DFT results

the TiPt3 (100) surface [I4/mmm] (3.9 Å film) was studied in PBEsol, where its N(E) within ~0.2 eV of EF equals 0.956 states/eV per atom.

Within r2SCAN, HfTiF6 [Fm-3m] is found to have a maximum spin magnetic moment on a single atom of 1.434 μ_B.

Within r2SCAN, the Y2Cu6Al (10-10) surface [P-3m1] (13.9 Å film) is found to have a mean nearest-neighbour (NN) spacing of 2.530 Å, a film thickness (nucleus to nucleus) of 12.40 Å and a shortest interatomic distance d_min of 2.368 Å.

Within r2SCAN, a neutral vacancy on the Zn sublattice (site 3 of 6) in Zn6SSe2Te3 [Pm] (24-atom cell) (remark: doubtful: the moment doesn't fit the electron count, so bands are partly filled on this k-mesh) is found to have a net spin magnetisation per cell of 1.037 μ_B and a maximum spin magnetic moment on a single atom of 0.180 μ_B.